r2SCAN gives AgInGa11 (C2/m) an interband ε2 (3 eV) of 8.1 and an interband ε2 (5 eV) of 1.8.
r2SCAN predicts that FeNiPt6 (P4/mmm) has an interband ε2 (0.5 eV) of 92, an interband ε2 (0.75 eV) of 85, an interband ε2 (1 eV) of 69, an interband ε2 (1.25 eV) of 49, an interband ε2 (1.5 eV) of 38 and an interband ε2 (2 eV) of 31.